SOGGA predicts that v_Ge⁰ in GeAl2O4 (Ama2, no. 40) (42-atom cell, from the pure elements) (remark: doubtful: it includes the strain energy of another functional's geometry) has an E_form of 5.06 eV.